Calculated properties

- bare Ru(0001), reaction Ru(dmbd)(CO)3 → C9H9O3Ru* + H* (by C-H scission; Ru(dmbd)(CO)3 = tricarbonyl(2,3-dimethylbutadiene)ruthenium) at a full inhibitor layer of (dimethylamino)trimethylsilane (bound by SiMe3(NMe2) → SiC5H14N* + ½ H2; 1.9 per nm²), 1.57 nm² cell: r²SCAN+rVV10 (remark: the inhibitors move aside, over an unknown barrier) transition-state Bader charge of the reacting C atom -0.17 e, transition-state Bader charge of the reacting H atom -0.08 e